Within r2SCAN molecular dynamics, the recoil ejection of Hf from the surface of hydroxylated monoclinic HfO2(-111) (2.3 terminal and 2.3 bridging OH per nm²) with OH replaced by F at 3.1 per nm² (kick along the outward normal to the Hf atom, which has 6 Hf-O and 1 Hf-F bonds to the surface and lies 2.01 Å below the highest atom, 1.31 nm² cell at 0 K, one trajectory after a recoil of 24.01 eV, the departing fragment being the kicked atoms with any ligands that hung on them, less any that have broken away) is found to have a restoring force on the departing fragment at 124.3 fs of 1.70 eV/Å, a restoring force on the departing fragment at 163.87 fs of -5.43 eV/Å, a restoring force on the departing fragment at 193.87 fs of -0.68 eV/Å and a restoring force on the departing fragment at 225.98 fs of 4.56 eV/Å.